Within r2SCAN meta-GGA, monoclinic Rb2H2S [C2/c, #15] (on the lattice of K2H2S) (remark: without LO-TO splitting) is found to have a maximum zone-center phonon frequency (no LO-TO splitting) of 4237 cm⁻¹.
Within SevenNet-l3i5 (machine-learned potential), rhombohedral CaRhF6 [R-3, #148] is found to have a volume per atom of 16 Å³/atom.